First-principles data

Calculations on YScTaNbO8 (P2) with DFT-PBEsol yield an E_f of -3.27 eV per atom.

With DFT-r2SCAN, we obtain for a CoPt2Ni3(010) slab (No. 8) (7.9 Å thick) a WF of 4.66 eV.